Simulation summary

At the r2SCAN+rVV10 level, Tl2Ag2Se3S (C2) shows a DOS at E_F of 0.006 per eV per atom.
According to r2SCAN, Hf2Pd2GaBi (I-42d) has an energy above the convex hull of 11 meV/atom, a crystal binding energy relative to isolated atoms of 4.96 eV per atom, a volumetric mass density of 11.32 g cm⁻³ and a formation energy per atom including spin-orbit coupling of -0.596 eV per atom.
At the r2SCAN+U level, Ce4O3Cl4 (Pmm2) shows a number of electrons outside the atoms per formula unit of 0.18.
At the r2SCAN+U+rVV10 level, Mo(SO4)2 (P-1) shows a shear modulus of 15.6 GPa, an elastic modulus of 38.8 GPa, a Poisson's ratio of 0.24, a volumetric mass density of 3.37 g cm⁻³, a hydrostatic bulk modulus of 17.6 GPa and a universal anisotropy of 5.5.